Simulation summary

At the DFT-r2SCAN level, interstitial H next to interstitial H in HfO2 in Pca21 (charge -2, C1 symmetry, local vibrational mode: the 6th highest of 6, shared by the defect's H and H) shows a share of the mode's kinetic energy (on the defect's H with the shorter distance to its nearest Hf) of 0.63, a share of the mode's kinetic energy (on the defect's H with the longer distance to its nearest Hf) of 0.23, a share of the mode's kinetic energy (on an O 2.24 Å from the defect's H) of 0.03 and a share of the mode's kinetic energy (on an O 2.27 Å from the defect's H) of 0.02.
According to rev-vdW-DF2, atomic Cl on the W(100) surface (1.2 Cl atoms/nm², most stable site) (remark: this method missed its lab check on pure metals) has an adsorption energy (Cl taken from gaseous HCl minus ½ H2, negative if exothermic) of -2.36 eV.